When a neutral Se monovacancy in a sheet of InSbSeTe2 (35-atom supercell) is calculated with PBEsol (remark: doubtful), the electron affinity (EA) is 4.7 eV.
We ran HSE06 on a (100)-oriented MoVN surface (P4/nmm) (film thickness 5.8 Å) (remark: doubtful: this k-mesh is coarse for a metal) and found that its work function φ is 3.9 eV.
When a (10-11)-oriented Au4Nb surface (R-3m) (film thickness 10.0 Å) is calculated with PBEsol, the work function φ is 4.9 eV.
When LuY4P5 (I4/m) is calculated with LDA (remark: doubtful: it includes the strain energy of another functional's geometry), the heat of formation is -1.7 eV atom⁻¹.
When a (11-20)-oriented ZnAu3 surface (P-6m2) (film thickness 8.7 Å) is calculated with LDA, the work function φ is 4.8 eV.
We ran LAK on Ta2FeInO8 (Cm) (remark: doubtful: it includes the strain energy of another functional's geometry) and found that its heat of formation is -2.7 eV atom⁻¹.
When a Cl atom occupying an O lattice site (next to 1 Ca, 1 Te and 1 Zr) in Zr2CaTeO8 (Cmmm) (on 1 of 16 sublattice sites) is calculated with HSE06, the substitutional energy is 3.2 eV.
When the (0001) surface of Cu3Si (P63/mmc) (10.2 Å film) is calculated with r2SCAN+D4, the work function φ is 4.9 eV.
We ran r2SCAN on a Se atom occupying a Sb lattice site in Al2GaP2Sb (Imm2) (on 1 of 5 sublattice sites) and found that its a is 3.991 Å, its unit-cell parameter b is 3.995 Å, its c-axis length is 17.11 Å, its average distance from the dopant site to its 4 nearest neighbors is 2.545 Å and its volumetric strain based on volume per atom is -1.547 %.
We ran r2SCAN on the (110) surface of BaCa2Mg (P4/mmm) (11.1 Å film) and found that its average nearest-neighbor distance is 3.562 Å, its slab thickness d between the centres of the outermost atoms is 9.382 Å and its shortest interatomic contact is 3.332 Å.
We ran PET-OMat-S (machine-learned potential) on a Te atom occupying a Cd lattice site in chalcopyrite cadmium silicon arsenide (on 1 of 8 sublattice sites) and found that its substitutional energy is 1.9 eV.
We ran HSE06 on a (11-20)-oriented Ti6NO2 surface (P-31m) (film thickness 7.7 Å) and found that its calculated E_gap is 0.0 eV.
When CuBiSrS3 (Cmcm) is calculated with PET-OMat-S (machine-learned potential), the average volume per atom is 23 Å^3/atom.
We ran HSE06 on a (110) film of Sr2CaMg3 (about 9 Å thick (on the ordered crystal's own axes)) and found that its calculated E_gap is 0.0 eV.
When TiSTe (R-3m) is calculated with r2SCAN+D3(BJ), the heat of formation is -1.2 eV atom⁻¹.
When a neutral Nb-on-Cr antisite defect in NbCrCN (R3m) (28-atom host supercell, chemical potentials taken from the elemental phases) is calculated with r2SCAN, the E_f is -0.4 eV.